Simulation summary

| Formula | Space group | System | Method | Result | experiment |
|---|---|---|---|---|---|
| ordered HfPtS₁.₅Se₂.₅ | - | neutral S-on-Pt antisite in a sheet, 36-atom cell | HISS | theoretical width of the largest electronic gap close to EF 1.686 eV; theoretical HOMO-LUMO gap 1.686 eV | - |
| monoclinic ordered YSc₂.₅Al₀.₅N₄ | C2/m | C-on-N substitution (next to 4 Sc and 2 Y), 1 in 16 | hybrid DFT (HSE06) | theoretical width of the largest electronic gap close to EF 0.837 eV; theoretical HOMO-LUMO gap 0.837 eV; M_tot per cell 1 μB; maximum site-projected spin moment 0.345 μB | - |
| monoclinic ordered Ga₀.₅Al₂.₅N₂P | Cm | - | DD-r2SCANH | theoretical width of the largest electronic gap close to EF 1.604 eV; theoretical HOMO-LUMO gap 1.604 eV | - |
| β-O₂Se | - | Nb-on-Se substitution (site 1 of 2), 1 in 8 | hybrid DFT (HSE06) | theoretical width of the largest electronic gap close to EF 2.777 eV; theoretical HOMO-LUMO gap 2.082 eV; M_tot per cell 1 μB; maximum site-projected spin moment 0.449 μB | - |
| rhombohedral Al₅As₅GaP | R3 | - | hybrid DFT (HSE06) | theoretical width of the largest electronic gap close to EF 2.263 eV; theoretical HOMO-LUMO gap 2.263 eV | - |
| CuAu-ordered CuInS₂ | P4̄m2 | - | B3LYP | theoretical width of the largest electronic gap close to EF 1.414 eV; theoretical HOMO-LUMO gap 1.414 eV | CuInS2 (chalcopyrite, I-42d): band gap = 1.53 eV |
| layered LiNbO₂ | - | Re-on-Li substitution, 1 in 8 | hybrid DFT (HSE06) | theoretical width of the largest electronic gap close to EF 1.296 eV; theoretical HOMO-LUMO gap 1.296 eV | - |
| cubic CoGeTa | F4̄3m | Ir-on-Co substitution, 1 in 8 | hybrid DFT (HSE06) | theoretical width of the largest electronic gap close to EF 1.468 eV; theoretical HOMO-LUMO gap 1.468 eV | - |
| InAl3PAs3 | R3m | - | hybrid DFT (HSE06) | theoretical width of the largest electronic gap close to EF 2.102 eV; theoretical HOMO-LUMO gap 2.102 eV | - |
| monoclinic Mg₃O₇Zn₄ | C2/m | neutral Mg-on-Zn antisite (site 1 of 2), 42-atom cell | hybrid DFT (HSE06) | theoretical width of the largest electronic gap close to EF 4.164 eV; theoretical HOMO-LUMO gap 4.164 eV | - |
| monoclinic ordered GaP₀.₂₅As₀.₆₂₅Sb₀.₁₂₅ | Pm | Al-on-Ga substitution (site 5 of 8), 1 in 16 | sX-LDA | theoretical width of the largest electronic gap close to EF 0.534 eV; theoretical HOMO-LUMO gap 0.534 eV | - |
| monoclinic ordered Ga₀.₆Al₀.₄P₀.₄As₀.₆ | C2 | Fe-on-Ga substitution (next to 3 As and 1 P), 1 in 9 | DFT (r2SCAN) | theoretical width of the largest electronic gap close to EF 0.631 eV; theoretical HOMO-LUMO gap 0.631 eV | - |